Calculated properties

Cs4F11Fe2Rb3 [I4/mmm, tetragonal]
functional: r²SCAN+U
formation energy: -2.84 eV per atom

Mg2NbNi3Sb3 [Imm2, orthorhombic]
functional: r²SCAN
formation energy: -0.49 eV per atom

LiMn2CrO6 [R3]
functional: r²SCAN+U
formation energy: -2.09 eV per atom

MnMo2O7 [P6_3/m, hexagonal]
functional: r²SCAN+U
formation energy: -1.97 eV per atom

K3BeAlS4 [C2]
functional: GGA-PBE
formation energy: -1.22 eV per atom

Ca3Fe2O5Br2 [I4mm]
functional: r²SCAN+rVV10
formation energy: -2.33 eV per atom

Sb5TiU3 [P6_3/mcm, hexagonal]
functional: r²SCAN+rVV10
formation energy: -0.67 eV per atom

NaAuSn [Pnma]
functional: r²SCAN
formation energy: -0.39 eV per atom